DFT results

tetragonal Cu8Si (space group I4/mmm) by r²SCAN → plasma frequency ωp 7.5 eV, root-mean-square Fermi velocity 0.94 ×10⁶ m/s, ω_log 18 meV, ħω̄_2 22 meV, EPC constant λ × second moment of the phonon energy ⟨ω²⟩ 110 meV², phonon energy ħω where cumulative λ(ω) reaches λ/2 18 meV
HfTa3C4 (space group Pm-3m) by PBEsol + spin-orbit coupling → plasma frequency ωp 7.2 eV, root-mean-square Fermi velocity 0.88 ×10⁶ m/s, total density of states at EF (spin up + spin down) 0.29 per eV per atom, electron–phonon coupling constant λ 0.66, electron-phonon coupling parameter for transport 0.85, λtr-weighted median phonon energy 17 meV
MoCoB (space group Pnma) by r²SCAN → plasma frequency ωp 1.9 eV, root-mean-square Fermi velocity 0.26 ×10⁶ m/s, total density of states at EF (spin up + spin down) 0.20 per eV per atom, electron–phonon coupling constant λ 0.12, electron-phonon coupling parameter for transport 0.13, λtr-weighted median phonon energy 29 meV
Mn5Si3-type Zr5Si3 (space group P63/mcm) by r²SCAN → ωp (E ∥ a) 2.4 eV, ħω_p,c 3.4 eV
tetragonal Sr2Pb3 (space group P4/mbm) by PBEsol + spin-orbit coupling → ωp (E ∥ a) 3.1 eV, ħω_p,c 2.9 eV
orthorhombic La3Pd3Ge (space group Imm2) by r²SCAN → ωp (E ∥ a) 3.0 eV, ħω_p,b 3.1 eV, ħω_p,c 2.2 eV
hexagonal Mo5Si3 by r²SCAN → ωp (E ∥ a) 2.9 eV, ħω_p,c 4.0 eV
tetragonal ScZn12 (space group I4/mmm) by r²SCAN → ωp (E ∥ a) 5.0 eV, ħω_p,c 7.0 eV